Computed values

tantalum oxynitride (P2₁/m, monoclinic), compare: structure
functional: PBE against the same structure
ΔE_PBE relative to the trial's reported lower-energy structure: 69 meV atom⁻¹

InPt₂Lu (Fm3̄m, cubic), compare: structure
functional: PBE against the same structure
ΔE_PBE relative to the trial's reported lower-energy structure: 26 meV atom⁻¹

TlLiO₂ (I4₁/amd, tetragonal), compare: structure
functional: PBE against the same structure
ΔE_PBE relative to the trial's reported lower-energy structure: 46 meV atom⁻¹

sodium sulfide (P6̄2m, hexagonal), compare: structure
functional: PBE against the same structure
ΔE_PBE relative to the trial's reported lower-energy structure: 45 meV atom⁻¹

PaCrBa₂O₆ (P4/mbm, tetragonal), compare: structure
functional: PBE against the same structure
ΔE_PBE relative to the trial's reported lower-energy structure: 38 meV atom⁻¹

BaMg2Sb2 (I4/mmm), compare: structure
functional: PBE against the same structure
ΔE_PBE relative to the trial's reported lower-energy structure: 36 meV atom⁻¹

PdBi2 (Pa-3), compare: structure
functional: PBE against the same structure
ΔE_PBE relative to the trial's reported lower-energy structure: 65 meV atom⁻¹

lutetium oxychloride (P4/nmm, tetragonal), compare: structure
functional: PBE against the same structure
ΔE_PBE relative to the trial's reported lower-energy structure: 82 meV atom⁻¹

CuCsF₃ (Pbcn, orthorhombic), compare: structure
functional: PBE against the same structure
ΔE_PBE relative to the trial's reported lower-energy structure: 13 meV atom⁻¹

KAuO2 (Immm), compare: structure
functional: PBE against the same structure
ΔE_PBE relative to the trial's reported lower-energy structure: -25 meV atom⁻¹

MnNaF₄ (C2/m, monoclinic), compare: structure
functional: PBE against the same structure
ΔE_PBE relative to the trial's reported lower-energy structure: 16 meV atom⁻¹

lambda-manganese dioxide, compare: structure
functional: PBE against the same structure
ΔE_PBE relative to the trial's reported lower-energy structure: 58 meV atom⁻¹

NaInF4 (I41/amd), compare: structure
functional: PBE against the same structure
ΔE_PBE relative to the trial's reported lower-energy structure: 34 meV atom⁻¹